Calculations on the (100) surface of Sr3In2P4 (Pnnm) (ending in half a plane of Sr over In) with r2SCAN+rVV10 yield an outer atoms move out from slab middle (Sr) of -0.21 Å.
With r2SCAN, we obtain for the Al₅Ga₄(110) surface (Cmmm) (GaAl₂-terminated, with Ga beneath) an outer atoms move out from slab middle (Ga) of 0.12 Å and an outer atoms move out from slab middle (Al) of -0.04 Å.